Calculated properties

Formula, Space group, System, Method, Calculated band gap [eV], measured
BeS, P4/nmm, same cell size and shape as BeSe, HSE06+D3(BJ), 4.55, unstrained BeS (F-43m): band gap 5.5 eV
FeCr2S4, C2/m, -0.8% (001) biaxial strain, r2SCAN meta-GGA, 0.00, -
AgBC4P2N2, Cmm2, -, PBEsol+D3, 3.23, -
Ru5Pt, P-6m2, -, HSE06 hybrid DFT, 0.00, -
Ac4SeS3Te2, Cm, -, HSE06 hybrid DFT, 2.94, -
half-Heusler TiCoSb, -, -, sX-LDA, 0.55, -
Si, C2/m, "uniaxial ε_[100] = +2%, ε_⊥ = 0", mBJ, 0.95, "unstrained Si (diamond structure, Fd-3m): band gap 1.12 eV"
GaAl3P2Sb2, R3m, -, HSE06 hybrid DFT, 0.55, -